revPBE run on hcp Hf (space group No. 194) finished: density of states within about 0.2 eV of the Fermi level = 0.759 states/eV per atom, mean Fermi velocity = 4.089 10⁵ m/s
r2SCAN meta-GGA run on CoNiAl2 (space group Pmc21), (010) surface, 14.8 Å film finished: density of states within about 0.2 eV of the Fermi level = 0.524 states/eV per atom
DFT-LDA run on ZrTiGe2 (space group No. 187), (11-20) surface plane, film thickness 7.9 Å finished: density of states within about 0.2 eV of the Fermi level = 0.659 states/eV per atom
DFT (PBE) run on NiSi2 (space group No. 225), (111) surface plane, film thickness 9.3 Å finished: density of states within about 0.2 eV of the Fermi level = 0.303 states/eV per atom
DFT (PBE) run on NiCuAl2 (space group No. 123), (110) surface plane, film thickness 8.3 Å finished: density of states within about 0.2 eV of the Fermi level = 0.376 states/eV per atom
DFT-LDA run on VReSi4 (space group C2/m) finished: density of states within about 0.2 eV of the Fermi level = 0.162 states/eV per atom
DFT (PBE) run on TiTa2Nb2N5 (space group C2/m), (100) surface, 3.5 Å film finished: density of states within about 0.2 eV of the Fermi level = 0.361 states/eV per atom
r2SCAN meta-GGA run on FePt2Hg (space group No. 123), (110) surface plane, film thickness 8.1 Å finished: density of states within about 0.2 eV of the Fermi level = 0.628 states/eV per atom
DFT (PBEsol) run on ScTaC2 (space group No. 166), (11-20) surface plane, film thickness 6.3 Å finished: density of states within about 0.2 eV of the Fermi level = 0.203 states/eV per atom
r2SCAN meta-GGA run on auricupride (Cu3Au), (111) surface plane, film thickness 8.6 Å (remark: doubtful: the k-mesh, or the interpolation on it, may be too coarse) finished: density of states within about 0.2 eV of the Fermi level = 0.191 states/eV per atom
r2SCAN meta-GGA run on NbAlN2 (space group No. 164) finished: density of states within about 0.2 eV of the Fermi level = 0.265 states/eV per atom
r²SCAN+SOC run on NbMo5, (100)-cut slab, slab thickness ca. 8 Å, Miller indices {111} referred to the underlying cubic lattice finished: density of states within about 0.2 eV of the Fermi level = 0.759 states/eV per atom